Calculated properties

formula; method; remark; dissociation energy at 0 K [eV]
removal of one neutral bromine atom from gaseous VOBr₃⁻ to leave VOBr₂⁻; ωB97M-V//ωB97X-D3(BJ); "not checked against measurements; unsure, as CCSD(T) disagrees"; 3.06
ZrCl₃⁺ + NCO dissociation channel of isolated ZrCl₃(NCO)⁺; ωB97M-V//ωB97X-D3(BJ); not checked against measurements; 1.90
BBr₂⁺ + Cl dissociation pathway of isolated BClBr₂⁺; ωB97M-V//ωB97X-D3(BJ); not checked against measurements; 1.71
ZrHF₂ + H⁺ dissociation channel of the isolated, rearranged ZrH₂F₂⁺ ion; ωB97M-V//ωB97X-D3(BJ); not checked against measurements; 7.98
the gas-phase dissociation CrBr2⁺ → CrBr⁺ + Br; ωB97M-V//ωB97X-D3(BJ); not checked against measurements; 1.67
gas-phase elimination of the NH₂⁻ anion from SiCl₂(NH₂)⁻ to leave SiCl₂; ωB97M-V//ωB97X-D3(BJ); not checked against measurements; 4.29
the gas-phase dissociation WCp(CO)2⁻ → W(CO)2 + Cp⁻; ωB97M-V//ωB97X-D3(BJ); "not checked against measurements; a ground state's spin is unsure"; 4.74
SnCl₂⁺ + H₂O dissociation channel of isolated SnCl₂(OH₂)⁺; ωB97M-V//ωB97X-D3(BJ); not checked against measurements; 1.48
Mo(CO)₅⁺ + H dissociation pathway of isolated MoH(CO)₅⁺; ωB97M-V//ωB97X-D3(BJ); not checked against measurements; 2.42
gas-phase dissociation InH2(NMe3)⁺ → InH2 + NMe3⁺; ωB97M-V//ωB97X-D3(BJ); not checked against measurements; 3.09
ZrO⁺ + OH dissociation channel of isolated ZrO(OH)⁺; ωB97M-V//ωB97X-D3(BJ); not checked against measurements; 5.17
gas-phase dissociation ZnEt2(PMe3)⁺ → ZnEt2⁺ + PMe3; ωB97M-V//ωB97X-D3(BJ); not checked against measurements; 1.78